First-principles data

Calculations on the second transition state in the aqueous cleavage of the B-N bond of B(NH2)(OH)-NHB(NH2)2 (a cluster model of boron nitride) by water (3 further explicit waters, in pure water, associative path; at this point: 3 H transfers) with ωB97M-V/SMD//B3LYP-D4 yield a B-N Wiberg bond order (bond to the leaving group) of 0.88, an intrinsic atomic orbital charge on the central B of 0.81 e and an intrinsic atomic orbital charge on the leaving N of -0.87 e.